Computed values

Sc-Nb-Zn compound Sc5NbZn4 (P4/mmm, #123) | r2SCAN meta-GGA | ħω_p (intraband, unscreened) 3.87 eV | lowest of the three principal unscreened plasma energies 3.01 eV | lowest plasmon energy 14.08 eV | solar energy absorption of an opaque layer 46 % | luminous transmittance of a 10 nm thick film 28 % | spectral width of the indefinite-permittivity range 0.00 eV